With LDA, we obtain for P_S in AgInGeS4 (space group I-4) (site fraction 1/20) (remark: doubtful: it includes the strain energy of another functional's geometry) an energy of substitution of 1.98 eV.
Calculations on Se_Te (site 1 of 6) in ScBi2SbTe6 (space group Pm) (site fraction 1/24) with r2SCAN+D3(BJ)-ATM (remark: doubtful: it includes the strain energy of another functional's geometry) yield an energy of substitution of -0.46 eV.